Simulation summary

PBEsol, from the optical spectrum gives Li12Zn3Al3Sn2 (space group R3m) (wavelength: 800, thickness: 10) a free-carrier plasma energy of 5.06 eV. r2SCAN, from the optical spectrum predicts that hexagonal Nb$_{3}$S$_{4}$ (space group P6$_{3}$/m, #176) has a free-carrier plasma energy of 1.72 eV.